First-principles data

DFT (r2SCAN) predicts that a (11-20)-oriented surface of rhombohedral SrHfSb2 [R-3m, #166] (thickness t = 6.3 Å) has a work function of 3.7 eV.

DFT-PBEsol gives the (001) surface of ZrPtGa2 [Pnma] (19.7 Å film) a work function of 4.0 eV.

DFT-PBEsol gives a (110)-oriented surface of Heusler MnRu2Ga [Fm-3m, #225] (thickness t = 6.3 Å) (remark: not the ground state) a work function of 4.7 eV.

DFT (LDA) predicts that the (100) surface of CuInSn [P4/nmm] (11.2 Å film) has a work function of 4.5 eV.

DFT-PBEsol gives a (100) film of Rh4Ni5 (about 8 Å thick ({110} on the underlying cubic axes), with Pt for the outermost Ni) a work function of 4.8 eV.

SCAN+rVV10 gives a (010)-oriented surface of orthorhombic V2TaNbO8 [Immm, #71] (thickness t = 9.8 Å) a work function of 4.7 eV.

hybrid DFT (HSE06) gives a (10-10)-oriented surface of rhombohedral SrIrRh2Ga4 [R-3m, #166] (thickness t = 4.8 Å) (remark: doubtful: the cells may differ in a second way, such as a distortion that only some of them made, so their differences needn't come from the stated change) a work function of 4.0 eV.

DFT-PBEsol predicts that a (100)-oriented surface of tetragonal TiNi3Al4 [I4/mmm, #139] (thickness t = 7.7 Å) has a work function of 4.5 eV.